| formula | symmetry | theory | DOS near EF (about ±0.2 eV) [states/eV per atom] |
|---|---|---|---|
| trigonal B1 Ga1 P3 Sb1 | P3m1 | PBEsol | 0.303 |
| hexagonal Ir3 Mo1 | P63/mmc | PBEsol | 0.578 |